Calculated properties

Task: estimate the r2SCAN result for Y6CS5 [C2/m].
Answer: mean net atomic charge of Y from Bader analysis 1.76 e, mean net atomic charge of C from Bader analysis -2.45 e and mean net atomic charge of S from Bader analysis -1.63 e